Mg5Y (space group P6/mmm) by DFT-HSE06 → electronic DOS in a window of about ±0.2 eV centered on the Fermi energy 0.351 states/eV per atom
SnH8 (space group I-4m2), under 1 GPa pressure by rev-vdW-DF2 (remark: doubtful: two programs disagree under rev-vdW-DF2) → mean atomic volume 11.7 Å³ per atom